{"formula": "cluster of 5 tungsten atoms on the bare (001) face of C54 TiSi₂", "case": "unreacted with the surface", "xc": "RPBE", "remark": "the same calculation in r2SCAN+rVV10 missed its lab check; rests on an intact structure that is metastable against reacting with the surface; the thin slab distorts; the surface is metastable, as it has a lower form", "total energy difference, heaped or upright configuration minus flat-lying configuration [eV]": -0.55}
{"formula": "4-atom Bi cluster on Ru(0001) covered by a full monolayer of H in fcc hollow sites", "case": "unreacted with the surface", "xc": "DFT (PBEsol)", "remark": "the same calculation in r2SCAN+rVV10 missed its lab check", "total energy difference, heaped or upright configuration minus flat-lying configuration [eV]": 1.50}
{"formula": "a 3-atom Bi cluster on hydroxylated α-Al2O3(0001), with 15.3 bridging OH per nm²", "case": "unreacted with the surface", "xc": "DFT (PBEsol)", "remark": "the same calculation in r2SCAN+rVV10 missed its lab check; the flat form isn't level", "total energy difference, heaped or upright configuration minus flat-lying configuration [eV]": 0.45}
{"formula": "a 4-atom Cu cluster on bare monoclinic WO3(001)", "case": "unreacted with the surface", "xc": "r2SCAN+rVV10", "remark": "this method missed its lab check; the flat form isn't level", "total energy difference, heaped or upright configuration minus flat-lying configuration [eV]": 0.03}
{"formula": "Zn_n cluster (n = 4) adsorbed on a 1T-phase PtSe₂ monolayer", "case": "unreacted with the surface", "xc": "r2SCAN+rVV10", "remark": "this method missed its lab check; the flat form isn't level", "total energy difference, heaped or upright configuration minus flat-lying configuration [eV]": 0.08}
{"formula": "In_4 cluster on the clean TiC(100) surface", "case": "unreacted with the surface", "xc": "r2SCAN+rVV10", "remark": "this method missed its lab check", "total energy difference, heaped or upright configuration minus flat-lying configuration [eV]": 0.88}